Simulation summary

(111) BaTiO3/BaZrO3 perovskite SL, 3 and 1 cation planes in turn, stress-free by LDA (remark: not checked against measurements) => formation energy relative to 0.75 perovskite BaTiO3 + 0.25 perovskite BaZrO3 12.1 meV per formula unit